DFT results

Crystal & Space group & Case & Functional & Formation energy [eV/atom] & expt. \\
\hline
N3Ta4 & I4/mmm & vacancy-ordered rock-salt structure & RPBE on r²SCAN geometries & -0.8 & - \\
B2Hf & P6/mmm & - & RPBE on rescaled r²SCAN geometries & -1.0 & formation enthalpy -334.7 kJ/mol (hexagonal, 298 K) \\